Simulation summary

PBE gives Cs₂PdHgI₃Cl₃ (Fmm2) (remark: doubtful: the cell and its end members may not have kept one structure) an energy of mixing ΔE_mix (reference states: Cs₂PdHgCl₆ and Cs₂PdHgI₆, both in space group I4/mmm) of 14.47 meV per atom.